Simulation summary

crystal; space group; functional; mean atomic volume [Å³/atom]
SnGeO3; R-3; r²SCAN; 15.4